Q: What does DFT (r2SCAN) give for Pd2CuGa (space group P4/mmm) (-0.8% biaxial strain in the (001) plane)?
A: The computed bandgap energy is 0.00 eV.

Task: estimate the hybrid DFT (HSE06) result for GaPt3Y4 (space group Pmm2, No. 25) (ε_biax = +2% in the (001) plane, all other strains zero).
Answer: computed bandgap energy 0.00 eV

Q: What does hybrid DFT (HSE06) give for Bi2Au3KRb2 (space group R-3m, No. 166) (shear strain of +4.5% between the [0001] and [11-20] directions)?
A: The computed bandgap energy is 1.43 eV.

Task: estimate the HLE17 result for Ta4MgCaO10 (space group Amm2, No. 38).
Answer: computed bandgap energy 0.74 eV